DFT results

DFT-r2SCAN run on ZrTaAs (Pnma) finished: R at λ = 450 nm = 50 %, R at λ = 550 nm = 54 %, R at λ = 633 nm = 54 %, R at λ = 650 nm = 54 %
r2SCAN+U run on Bi2Co2O7 (Fd-3m) finished: principal EFG component Vzz at the Bi site = -3.24 ×10²¹ V/m², asymmetry parameter η of the Bi EFG tensor = 0.00, Bi quadrupolar coupling constant CQ (absolute value) = 33.1 MHz, position of the highest-frequency peak in the bismuth NQR spectrum = 5.51 MHz, principal EFG component Vzz at the Co site = -1.05 ×10²¹ V/m², asymmetry parameter η of the Co EFG tensor = 0.00